monoclinic Cs₂Cd₂BrCl₅ (space group Cm, #8) by PBEsol -> m_e* 0.39 m₀